Simulation summary

CuNi2Co in P2/m, no. 10 / LDA / density of states within about 0.2 eV of the Fermi energy: 1.294 states/eV per atom / mean Fermi velocity ⟨vF⟩: 2.441 10⁵ m/s / degree of spin polarisation around EF: -73.27 % / largest single-site spin moment (m_max): 1.702 μ_B